DFT results

compound, symmetry, theory, result
C26H32Cl4N4O2Pt, P-1, r²SCAN+rVV10, "calculated smallest direct band-gap energy Eg,dir 1.85 eV; calculated Eg^SOC 1.86 eV"
TaW₄Si₁₀, "I4/mmm, no. 139", r2SCAN, color coordinate L* 74; a* value 0.00; CIELAB b* -5; C* 5
C₁₆H₁₆NO₂Ru, "P1̄, no. 2", HSE06, calculated E_gap 3.43 eV
TiPd₄Pt₃, "Immm, no. 71", r2SCAN, Drude plasma energy ħΩ_p 4.07 eV; rms Fermi velocity ⟨v_F²⟩^(1/2) 3.63 ×10⁵ m/s; ρλ 12.9 ×10⁻¹⁶ Ω m²; minimum plasma frequency 3.06 eV; highest plasma frequency ωp in any direction 4.52 eV; ρ0λ along the best axis 10.5 ×10⁻¹⁶ Ω m²
YCrSe3, Pnma, r2SCAN, average Bader charge of Y 1.97 e; average Bader charge of Cr 1.25 e; average Bader charge of Se -1.07 e
RaCo3V2O8(OH)2, R-3m, HSE06, calculated E_gap 3.69 eV
SrLa6Te8, Fm-3m, r²SCAN+rVV10, bare intraband plasma frequency ħω_p 3.48 eV; energy of the lowest plasmon mode 13.04 eV; solar absorptance of an opaque sample 68 %; VLT (10 nm film) 80 %; ⟨ε2^inter⟩ (800–2500 nm) 2.3
V₆AuAs, "Pm3̄, no. 200", r2SCAN, Fermi-level DOS including spin-orbit effects 0.52 per eV per atom